First-principles data

We ran rev-vdW-DF2 on 5-ML WSe2 with AbA/BcB/AbA/BaB/AbA interlayer registry (anion positions in capital letters, lowest atomic plane first) (remark: not checked against measurements) and found that its spacing between the facing atomic planes of layers 1 and 2 (from the bottom) is 3.185 Å, its spacing between the facing atomic planes of layers 2 and 3 (from the bottom) is 3.186 Å, its spacing between the facing atomic planes of layers 3 and 4 (from the bottom) is 3.179 Å and its spacing between the facing atomic planes of layers 4 and 5 (from the bottom) is 3.177 Å. When a 5-layer stack of WS2 in AbA BcB CbC BcB AbA stacking (anion positions in capital letters, lowest atomic plane first) is calculated with optB86b-vdW (remark: not checked against measurements), the spacing between the facing atomic planes of layers 1 and 2 (from the bottom) is 3.067 Å, the spacing between the facing atomic planes of layers 2 and 3 (from the bottom) is 3.074 Å, the spacing between the facing atomic planes of layers 3 and 4 (from the bottom) is 3.074 Å and the spacing between the facing atomic planes of layers 4 and 5 (from the bottom) is 3.067 Å. When a 5-layer stack of MoS2 in AbA CaC AbA BcB CbC stacking (anion positions in capital letters, lowest atomic plane first) is calculated with rev-vdW-DF2 (remark: not checked against measurements), the spacing between the facing atomic planes of layers 1 and 2 (from the bottom) is 3.019 Å, the spacing between the facing atomic planes of layers 2 and 3 (from the bottom) is 3.017 Å, the spacing between the facing atomic planes of layers 3 and 4 (from the bottom) is 3.016 Å and the spacing between the facing atomic planes of layers 4 and 5 (from the bottom) is 3.041 Å.